Calculated properties

ZrTaN3 (Pnma), (100) surface, 11.4 Å film / DFT (PBEsol) / ionization potential: 5.56 eV
Ba-Sr-Ir compound Ba8Sr6Ir (R-3), substitutional K impurity at the Ba site (KBa) (12-fold site), 1 out of 16 / DFT (PBEsol) / substitution energy: 0.22 eV
K-Na-Zn-Sn compound K3NaZn2Sn2 (Pm), neutral vacant K site (VK) (site 2 of 3), 32-site supercell, all Δμ = 0 relative to the elemental phases / r2SCAN+rVV10 (remark: doubtful: it includes the strain energy of another functional's geometry) / formation energy: 1.47 eV
silver chromium titanium sulfide (AgCrTiS4) (P2/m), neutral vacant Ti site (VTi), supercell of 28 atoms / N12-SX / calculated gap between filled and empty levels: 0.000 eV / net spin moment of the cell: 10 μB / largest spin moment on one atom: 2.740 μB
rock-salt indium monophosphide (Fm-3m), substitutional Mg impurity at the In site (MgIn), 1 out of 16 / r2SCAN meta-GGA / lattice constant a: 5.484 Å / mean distance from the doped site to its 6 nearest neighbours: 2.756 Å / change in volume per atom: -0.444 %
TaFeGe (Pnma), (010) surface, 7.6 Å film / MACE-MPA-0 (machine-learned potential) / surface energy: 2.19 J/m²
potassium strontium rhodium hydride (KSrRhH6) (F-43m), neutral H self-interstitial (H_i), supercell of 36 atoms / HSE06 hybrid DFT / calculated widest gap near the Fermi level: 1.900 eV / calculated gap between filled and empty levels: 0.919 eV / net spin moment of the cell: 1 μB / largest spin moment on one atom: 0.383 μB
SrPb3Zr4Se12 (Pm) / HSE06 hybrid DFT / calculated band gap: 1.43 eV
Pd-Ag-Bi compound Pd5Ag2Bi (C2/m), neutral Ag-on-Pd antisite defect (AgPd) (next to 4 Ag, 2 Bi and 6 Pd), supercell of 32 atoms / DFT (PBEsol) / density of states within about 0.4 eV of the Fermi level: 0.445 states/eV per atom
InSnSe3 (P-1), (001) surface, 14.4 Å film / DFT (PBEsol) / mean distance to the nearest neighbour: 2.650 Å / distance between the film's outermost nuclei: 13.72 Å / shortest distance between two atoms: 2.585 Å
strontium ruthenium lead oxide (SrRuPb2O6) (P2_1/c) / HSE06 hybrid DFT (remark: doubtful: it includes the strain energy of another functional's geometry) / formation energy: -1.32 eV per atom
SiO2 (silicon(IV) oxide) (P1), substitutional Br impurity at the O site (BrO) (site 3 of 8), 1 out of 32 / DFT (PBEsol) / net spin moment of the cell: 1 μB / largest spin moment on one atom: 0.140 μB
Sr2ZnO2I2 (C2/m) / DD-r2SCANH / calculated widest gap near the Fermi level: 5.401 eV / calculated gap between filled and empty levels: 5.401 eV
cesium sodium lead fluoride (CsNaPbF6) (P312), neutral H interstitial (H_i), 27-site supercell, all Δμ = 0 relative to the elemental phases / TM (remark: doubtful: it includes the strain energy of another functional's geometry) / formation energy: -0.09 eV
Zr2Ir2FeNiAl2 (P-4m2) / PET-OMat-S (machine-learned potential) / volume: 15.2 Å³ per atom
Ca-V-Ir compound Ca2VIr3 (P6_3/mmc), substitutional Mo impurity at the vanadium site (Mo_V), 1 out of 6 / HSE06 hybrid DFT (remark: doubtful: it includes the strain energy of another functional's geometry) / substitution energy: 0.64 eV
AuCu2Zn (Pmm2), (110) surface, 4.3 Å film / DFT (PBEsol) (remark: doubtful) / work function: 4.79 eV
calcium silver germanide (Ca4Ag3Ge) (R-3m), neutral B interstitial (B_i), 32-site supercell, all Δμ = 0 relative to the elemental phases / r2SCAN meta-GGA / formation energy: 1.86 eV
MoFeGa (P-62m), neutral Fe vacancy (next to 2 Fe, 6 Ga and 3 Mo), 27-atom cell / DFT (PBEsol) / density of states within about 0.4 eV of the Fermi level: 0.688 states/eV per atom / spin polarisation near the Fermi level: 0.62 % / net spin moment of the cell: 1.455 μB / largest spin moment on one atom: 0.516 μB
copper platinum fluoride (CuPtF6) (R-3) / r2SCAN meta-GGA / net magnetic moment: 0.12 μB per atom
PtAuBi2 (R-3m) / r2SCAN meta-GGA / lattice constant a: 4.045 Å / lattice constant c: 20.77 Å
titanium niobium germanide (TiNb2Ge) (Cmcm) / LDA (VWN) (remark: doubtful: it includes the strain energy of another functional's geometry) / energy of mixing from Ti3Ge and Nb3Ge in the Cmcm structure: 45.41 meV/atom
Ti2V2CN3 (R-3m) / DFT-LDA (remark: doubtful: it includes the strain energy of another functional's geometry) / formation energy: -1.53 eV per atom
Hf4Zr2CO2 (C2/m) / SevenNet-0 (machine-learned potential) / bulk modulus: 158 GPa
In2SeS (P63mc) / DFT-LDA / hole mass (harmonic mean over directions): 0.132 m_e
indium gallium aluminum antimonide (InGa3Al2Sb6) (C2), neutral vacant Ga site (VGa) (site 2 of 3), 36-site supercell, all Δμ = 0 relative to the elemental phases / PBEsol+D3 (remark: doubtful: it includes the strain energy of another functional's geometry) / formation energy: 2.37 eV
Ta2Ge (Pnma) / HSE06 hybrid DFT / density of states within about 0.4 eV of the Fermi level: 0.288 states/eV per atom
Nb2AlC MAX phase (P6_3/mmc), substitutional F impurity at the C site (FC), 1 out of 8 / HSE06 hybrid DFT / density of states within about 0.4 eV of the Fermi level: 0.261 states/eV per atom
Mg3WRh4 (I4/mmm) / r2SCAN meta-GGA / volume: 14.7 Å³ per atom
Ta-Ru-Al compound Ta3Ru2Al (P4/mmm), neutral vacant Al site (VAl), supercell of 24 atoms / r2SCAN meta-GGA / mean outward shift of the defect site's first shell of neighbours: -0.004 Å / largest shift of a host atom: 0.065 Å
B8 aluminum monophosphide, substitutional O impurity at the P site (OP), 1 out of 24 / r2SCAN meta-GGA / lattice constant a: 3.567 Å / lattice constant c: 5.756 Å / change in volume per atom: -0.469 %
Co-Pt-Ni-Rh compound Co4Pt4Ni5Rh (Pm) / r2SCAN meta-GGA / density of states within about 0.4 eV of the Fermi level: 0.956 states/eV per atom / spin polarisation near the Fermi level: -63.15 % / largest spin moment on one atom: 2.026 μB